{"compound": "gas-phase dissociative electron attachment e⁻ + SiH3(NsBu2) → SiH2(NsBu2)⁻ + H", "method": "ωB97M-V//ωB97X-D3(BJ)", "remark": "not checked against measurements", "thermochemical threshold energy at 0 K [eV]": 2.55}
{"compound": "polar Pca2₁ phase of ZrO₂ with 6.25 cat.% Y and compensating vacancies on 1.56% of O sites", "system": "(111) film, -1% biaxial strain, one Zr₃₀Y₂O₆₃ SQS, lowest-barrier unconstrained switching path found, 32 f.u.", "method": "r2SCAN", "remark": "not checked against measurements", "switching barrier [meV per formula unit]": 28.4}
{"compound": "clean Si(001)-(2×1) surface", "system": "gain peak (mostly the Si-H stretch of SiH bonded to three Si) in the infrared difference spectrum (after less before, reacting groups only, field normal to the surface, 20 cm-1 line width) of the step SbH3(g) → SbH2* + H* (at the two atoms of one dimer (bare Si and bare Si)), computational cell 2.4 nm² in area", "method": "r2SCAN+rVV10", "remark": "not checked against measurements; this method's intensities are noisy on Si and Ge, and weak ones by twofold or more; the product may have lower forms", "infrared intensity gained (per cell, as that of one line of the same height) [km/mol]": 13}
{"compound": "gas-phase dissociative electron attachment e⁻ + ZrCl3(OSiMe3) → ZrCl2(OSiMe3) + Cl⁻", "method": "PBE0-D3(BJ)//ωB97X-D3(BJ)", "remark": "not checked against measurements", "thermochemical threshold energy at 0 K [eV]": 1.48}
{"compound": "a-InGaZnO (In:Ga:Zn = 10:1:1)", "system": "O atom (bonded to 3 In and 1 Ga at 2.00 to 2.39 Å), pristine, quenched model 1", "method": "LAK on r2SCAN geometries", "remark": "such values missed their lab check; a learned potential made the glass", "quadrupole coupling C_Q of ¹⁷O [MHz]": -1.36}
{"compound": "near-interface V_O, monoclinic ZrO₂(001) on amorphous SiO₂", "system": "at a depth of 0.6 Å in amorphous SiO₂ from interface 1, with 1 Si and 1 Zr nearest neighbors", "method": "HSE06", "remark": "one site in one model", "net spin moment (charge state -2) [μB]": 0.00, "shortest distance across the vacancy, Si-Zr (charge state -2) [Å]": 2.83, "largest Hirshfeld spin of one atom, on Zr (charge state -2) [μB]": 0.29}
{"compound": "single Pd adatom on unpassivated Ti-terminated TiN(111)", "system": "prior to any reaction with the substrate", "method": "r2SCAN+rVV10", "remark": "this method missed its lab check; the program warned about an electronic state; the slab's magnetism may be an artefact", "binding energy against the free atom (positive if bound) [eV]": 5.01}
{"compound": "aqueous Si(OSiH3)2(OH)-CH3", "system": "before any attack on the bond shown by the dash", "method": "B3LYP-D4/C-PCM", "Si-C distance (bond to the leaving group) [Å]": 1.836}
{"compound": "AlMe2Cl adsorbed on bare β-Ga2O3(010)", "system": "undissociated, 0.73 molecules/nm²", "method": "rev-vdW-DF2//r2SCAN+rVV10", "remark": "not checked against measurements; counts from the monomer, though the vapour can be largely dimers; the surface is metastable, as it has a lower form; at best metastable, as a reacted form is lower in r2SCAN+rVV10", "adsorption energy (negative if bound) [eV]": -2.62}
{"compound": "interstitial H in amorphous Ga-Zn-O with an Ga/Zn atomic ratio of 2/1", "system": "EF = E_CBM, μ = ½E(H₂)", "method": "DD-PBE0", "remark": "a learned potential made the glass; not checked against measurements", "standard deviation over samples of the formation energy at the most stable site (charge +1) [eV]": 0.15, "standard deviation over samples of the formation energy at the most stable site (charge -1, counting only the hydride at -1) [eV]": 0.33}
{"compound": "gaseous MoO2", "system": "name: molybdenum dioxide", "method": "ωB97X-D3(BJ)", "zero-point energy [eV]": 0.145}
{"compound": "monoclinic ZrO₂(1̄11), hydroxylated (4.5 bridging OH per nm²)", "system": "reaction [C4H10O3P]H* + MoCl5 → [C4H10O3P]MoCl4* + HCl at a full inhibitor layer of butylphosphonic acid (bound by BuPO3H2 + OH* → PC4H10O3* + H2O; 4.5 per nm²), less one molecule per cell,, 1.33 nm² slab cell, gas phase at 10 Pa", "method": "transition-state theory on r2SCAN+rVV10", "remark": "not checked against measurements; an unconfirmed saddle; the reference layer relaxed to a lower form; with estimated vibrations", "Arrhenius activation energy of the reaction from the adsorbed state (400 °C) [eV]": 0.82, "log10 of the prefactor of the reaction from the adsorbed state in s⁻¹ (400 °C)": 12.1, "log10 of the rate constant of the reaction from the adsorbed state in s⁻¹ (400 °C)": 5.9, "log10 of the reaction probability per collision (400 °C)": -6.6}
{"compound": "alpha-Al2O3", "space_group": "R-3c", "system": "interstitial O next to interstitial O, charge +2, spin 1, about C1 symmetry, nucleus: O with 3 Al at 1.86 to 2.16 Å and 1 O at 2.07 Å, with the most spin", "method": "HSE06", "principal ¹⁷O hyperfine value (smallest in size) [MHz]": 25.7, "principal ¹⁷O hyperfine value (middle in size) [MHz]": 28.0, "principal ¹⁷O hyperfine value (largest in size) [MHz]": -134, "core-polarization part of the isotropic ¹⁷O hyperfine coupling [MHz]": 46.2}
{"compound": "NiSi", "space_group": "Pnma", "system": "randomly placed Si vacancies, 12.0 per 100 lattice sites, or 24% of the Si sites", "method": "PBEsol", "remark": "the lattice partly rebuilt itself on relaxing; a cell changed shape, which a film might not allow", "density [g/cm³]": 6.57, "volume change from the perfect crystal with as many sites (uncertain by 0.5 points or more) [%]": -14.6}
{"compound": "hexagonal gallium mononitride", "system": "Co-on-Ga substitution, lowest-energy structure taken separately for each charge", "method": "HSE06", "remark": "not checked against measurements", "lowest principal value of the elastic dipole (positive if it expands the crystal) (charge -1, Fermi level at the valence band top) [eV]": 1.7, "middle principal value of the elastic dipole (positive if it expands the crystal) (charge -1, Fermi level at the valence band top) [eV]": 1.7, "highest principal value of the elastic dipole (positive if it expands the crystal) (charge -1, Fermi level at the valence band top) [eV]": 3.9}
{"compound": "uncovered (111) face of rhodium", "system": "I atom (bonded to 3 Rh of the surface; one of 3 alike) of reacted SiI4 (split into ISi (on Rh) and 3 × I (on Rh)), adsorbate coverage of 1.01 per nm²", "method": "r2SCAN on r2SCAN+rVV10 geometries", "remark": "other products may be lower", "Bader charge of I (ground state) [e]": -0.06, "Bader charge of I (with the core hole, counting its charge) [e]": 0.12, "adsorbate's gain of Bader electrons with the core hole (which overstates the charge transfer)": 0.90}
{"compound": "Si2N2O", "space_group": "Cmc21", "system": "vacancy of N next to a vacancy of Si, charge +1, spin 1, about C1 symmetry, nucleus: N with 1 N at 1.40 Å and 2 Si at 1.87 to 1.93 Å, 3.67 Å from the atom with the most spin", "method": "HSE06", "net p spin on the atom (in its PAW sphere) [electrons]": 0.272}
{"compound": "clean (0001) facet of Ru", "system": "reaction Ru(dmpd)2 → C14H21Ru* + H* (by C-H scission; Ru(dmpd)2 = bis(2,4-dimethylpentadienyl)ruthenium) at a full inhibitor layer of aniline (bound by aniline → C6H6N* + ½ H2; 1.9 per nm²), less one molecule per cell,, 1.57 nm² slab cell, gas phase at 10 Pa", "method": "transition-state theory on rev-vdW-DF2//r2SCAN+rVV10", "remark": "not checked against measurements; with estimated vibrations", "Arrhenius activation energy of the reaction from the adsorbed state (250 °C) [eV]": 0.03, "log10 of the rate constant of the reaction from the adsorbed state in s⁻¹ (250 °C)": 12.8, "log10 of the reverse rate constant in s⁻¹ (250 °C)": 6.1, "log10 of the reaction probability per collision (250 °C)": 0.0}
{"compound": "gas-phase reaction GeCl3(OiPr) → GeHCl3 + Me2CO", "method": "CCSD(T)//PBE0-D3(BJ)", "remark": "not checked against measurements", "reaction enthalpy at 298 K [kJ/mol]": 92.0}
{"compound": "amorphous In-Ga-Zn oxide (In:Ga:Zn = 1:1:2)", "system": "O atom (neighbours Ga at 1.84 Å (which has 4 O), Ga at 1.88 Å (3 O), Zn at 1.99 Å (4 O); 2.9 Å from the defect) at an O vacancy (charge +1; the missing O was bonded to 2 Ga and 1 Zn; nearest metals Ga at 1.7 Å, Ga at 2.2 Å, Ga at 3.1 Å, Zn at 3.3 Å and Zn at 3.4 Å)", "method": "LAK on r2SCAN geometries", "remark": "not checked against measurements; a learned potential made the glass; this form is never the stable one in HSE06", "isotropic ¹⁷O hyperfine coupling [MHz]": -104, "principal ¹⁷O hyperfine value (smallest in size) [MHz]": -92.0, "principal ¹⁷O hyperfine value (middle in size) [MHz]": -93.0, "principal ¹⁷O hyperfine value (largest in size) [MHz]": -126}
{"compound": "OH-terminated a-MoO₃ (4.1 OH/nm²) as a model for molybdenum native oxide", "system": "reaction O-H* + HfCl4 → O-HfCl3* + HCl at a full inhibitor layer of 3-hexyne (bound by hexyne + H* → C6H11*; 2.7 per nm²), 1.46 nm² slab cell, gas phase at 10 Pa", "method": "transition-state theory on rev-vdW-DF2//r2SCAN+rVV10", "remark": "not checked against measurements; from a constrained structure, not a true saddle; one patch of a glass that a learned potential made; the products lie above the transition state; with estimated vibrations", "log10 of the net rate per site in s⁻¹, ignoring competing reactions (150 °C)": -4.1, "log10 of the net rate per site in s⁻¹, ignoring competing reactions (250 °C)": -2.8, "log10 of the net rate per site in s⁻¹, ignoring competing reactions (350 °C)": -2.0}
{"compound": "[Pt(OH)₂(H₂O)₂] in water", "system": "square-planar geometry, singlet state", "method": "B3LYP-D4/C-PCM with 12 explicit outer waters", "mean bond length from Pt to hydroxide [Å]": 2.013, "mean bond length from Pt to water [Å]": 2.084, "mean number of hydrogen bonds donated to the outer waters": 5.7, "mean number of hydrogen bonds accepted from the outer waters": 5.3}
{"compound": "4H-carborundum", "system": "Sn-on-C substitution, 4H, hex. C site, net charge +1, 1 unpaired spin, 1E+20 defects/cc, excl. free-carrier scattering, orientation avg.", "method": "HSE06 (partly with r2SCAN force constants) + T-matrix and Boltzmann transport", "remark": "the same calculation in r2SCAN missed its lab check on dopants that give free carriers; leaves out scattering by the defect's spin or reorientation; rough, as its electronic state depends on the k-points", "lattice thermal conductivity at 300 K (with only the defect's mass change) [W/(m K)]": 164}
{"compound": "interstitial H in a-InGaZnO₄ at a reduced density of 5.24 g/cm³", "system": "168-atom supercell, sample 1", "method": "HSE06 + transition-state theory with r2SCAN prefactors", "remark": "a learned potential made the glass; the activation energy is too high, to judge by measurements", "log10 of the defect's diffusivity in cm²/s (at 100 °C, Fermi level at the conduction band minimum, with trapping at charge -1)": -17.5, "log10 of the defect's diffusivity in cm²/s (at 200 °C, Fermi level at the conduction band minimum, with trapping at charge -1)": -14.1, "log10 of the defect's diffusivity in cm²/s (at 300 °C, Fermi level at the conduction band minimum, with trapping at charge -1)": -11.9, "log10 of the defect's diffusivity in cm²/s (at 400 °C, Fermi level at the conduction band minimum, with trapping at charge -1)": -10.3}